Computed values

free-standing (110) slab of cubic (Fm-3m) HfO₂ with 8 cation layers, with 3 H2O taken up on each face per 36 Å² cell
functional: r2SCAN+rVV10
remark: not checked against measurements; the film left that phase as it relaxed, and what it became depends on the search; some molecules are loosely bound and turn easily; sensitive to the arrangement of H
percentage change from bulk in the separation of cation layers 1 and 2 (labelled from the surface whose vacuum level is higher): -9.1 %
percentage change from bulk in the separation of cation layers 2 and 3 (labelled from the surface whose vacuum level is higher): 13.9 %
percentage change from bulk in the separation of cation layers 3 and 4 (labelled from the surface whose vacuum level is higher): -9.5 %
percentage change from bulk in the separation of cation layers 4 and 5 (labelled from the surface whose vacuum level is higher): 14.0 %
percentage change from bulk in the separation of cation layers 5 and 6 (labelled from the surface whose vacuum level is higher): -9.2 %
percentage change from bulk in the separation of cation layers 6 and 7 (labelled from the surface whose vacuum level is higher): 13.2 %

free-standing (010) slab of polar orthorhombic (Pca21) ZrO₂ with 6 cation layers, polar axis c, with 2 × (O replaced by NH) on each face per 27 Å² cell
functional: r2SCAN+rVV10
remark: not checked against measurements
Δd_1,2/d_bulk (cation layers counted from the surface, average of both surfaces): -6.9 %
Δd_2,3/d_bulk (cation layers counted from the surface, average of both surfaces): -0.1 %
Δd_3,4/d_bulk (cation layers counted from the surface, average of both surfaces): -0.9 %